Computed values

According to r2SCAN on HSE06 geometries, Ga on Si's site next to interstitial Fe in diamond cubic Si (Fd-3m) (charge +1, spin 2, about Cs symmetry, nucleus: Si with 3 Si at 2.35 to 2.40 Å, 1 Ga at 2.49 Å and 1 Fe at 2.62 Å, 2.62 Å from the atom with the most spin, mean of 2 alike) (remark: the isotropic part lacks core polarization) has an isotropic ²⁹Si hyperfine coupling a of -10.0 MHz and an axial ²⁹Si hyperfine coupling b (A∥ = a + 2b) of -3.23 MHz.